Simulation summary

compound	method	remark	k_AF (T = 600 K) [W/(m·K)]
silicon phosphorus boron oxide glass (Si₀.₆₉P₀.₁₆B₀.₁₅O₂.₀₀₅)	r2SCAN+rVV10	a learned potential made the glass; the cells have voids; this method failed its lab check; its conductivities tend to be low	0.964
amorphous Si23Sb21Ag5Te51	r2SCAN+rVV10	a learned potential made the glass; this method failed its lab check; its conductivities tend to be low	0.128